Computed values

1. Si at the Σ9 symmetric tilt GB in bcc W with boundary plane (114) and tilt axis [1-10], W-site substitution, solute areal density 4.69 nm⁻²: PBEsol + Landauer transport (remark: the same calculation in r2SCAN missed its lab check on pure metals' clean boundaries; may not be converged) added area-specific resistance vs. the undoped boundary 0.85 fΩ m², RA 2.07 fΩ m², mean electron reflectivity 66.4 %, G/A (Landauer) 0.3205 ×10¹⁵ S/m²